DFT results

Compound & Space group & Case & Functional & Remark & HSE06 density-of-states hole mass m_dh [m0] \\
\hline
LaYTe3 & Fddd, no. 70 & carriers: holes & HSE06 with spin-orbit coupling where it matters, at 300 K & - & 0.42 \\
Cd4TeSe3 & Pmm2, no. 25 & - & HSE06 with spin-orbit coupling where it matters, at 300 K & - & 0.56 \\
Zn2SnGeAs4 & I-4, no. 82 & - & HSE06 with spin-orbit coupling where it matters, at 300 K & - & 0.53 \\
AgCdAlTe3 & Cm & - & HSE06 with spin-orbit coupling where it matters, at 300 K & - & 0.55 \\
Ag4Hg3Sn2Se9 & P1, no. 1 & - & HSE06 with spin-orbit coupling where it matters, at 300 K & - & 0.87 \\
Ba2MgAsP & Cmc21 & - & HSE06 with spin-orbit coupling where it matters, at 300 K & - & 0.74 \\
Ag2AlBSe4 & I-4, no. 82 & - & HSE06 with spin-orbit coupling where it matters, at 300 K & - & 1.61 \\
CdAsP & I2_12_12_1, no. 24 & - & HSE06 with spin-orbit coupling where it matters, at 300 K & - & 0.86 \\
In4As3P & Pmm2, no. 25 & - & HSE06 with spin-orbit coupling where it matters, at 300 K & - & 0.49 \\
Cu2Al2Te3Se & C2, no. 5 & - & HSE06 with spin-orbit coupling where it matters, at 300 K & - & 0.53 \\
LaZn3As3 & Pnma, no. 62 & - & HSE06 with spin-orbit coupling where it matters, at 300 K & - & 0.41 \\
tetragonal cadmium diphosphide & - & - & HSE06 with spin-orbit coupling where it matters, at 300 K & - & 1.83 \\
ZnGaPS & R3m & - & HSE06 with spin-orbit coupling where it matters, at 300 K & - & 0.63 \\
Cu2ZnSiTe2S2 & C2 & - & HSE06 with spin-orbit coupling where it matters, at 300 K & - & 0.60 \\
Cu2InBSe4 & I-4, no. 82 & - & HSE06 with spin-orbit coupling where it matters, at 300 K & - & 0.73 \\
B3 aluminum arsenide & - & - & HSE06 with spin-orbit coupling where it matters, at 300 K & - & 0.92 \\
InGaSe3 & P61 & - & HSE06 with spin-orbit coupling where it matters, at 300 K & - & 2.61 \\
Zn2Sn2Sb3P & C2, no. 5 & - & HSE06 with spin-orbit coupling where it matters, at 300 K & - & 0.22 \\
chalcopyrite CuBS2 & - & - & HSE06 with spin-orbit coupling where it matters, at 300 K & - & 0.78 \\
Hg2BeTe3 & Cmc2_1, no. 36 & - & HSE06 with spin-orbit coupling where it matters, at 300 K & - & 0.33 \\
SmZn3P3 & P6_3/mmc, no. 194 & - & HSE06 with spin-orbit coupling where it matters, at 300 K & without spin-orbit coupling & 0.69 \\
BaCuScS3 & Cmcm, no. 63 & - & HSE06 with spin-orbit coupling where it matters, at 300 K & - & 0.81 \\
magnesium tetraboride (MgB4) & Pnma, no. 62 & - & HSE06 with spin-orbit coupling where it matters, at 300 K & - & 0.38 \\
CaHfN2 & R-3m, no. 166 & carriers: holes & HSE06 with spin-orbit coupling where it matters, at 300 K & - & 0.47 \\